With r2SCANh, we obtain for monoclinic Al1 B2 H3 O14 Zn8 (C2) a volume of 12.1 Å³/atom.
Calculations on La4FeSi5O18 (Pm) with r2SCAN yield a volume of 14.5 Å³/atom.